Calculated properties

monoclinic Ti7Ga2O6 [#12]
functional: r2SCAN
shear modulus: 103 GPa
Young's modulus: 259 GPa